When B incorporated on the As sublattice in ZB GaAs (charge -2, Td symmetry, local vibrational mode: the only one, 3-fold degenerate) is calculated with r²SCAN, the proportion of the vibrational mode's kinetic energy localised on the boron of the defect is 0.93.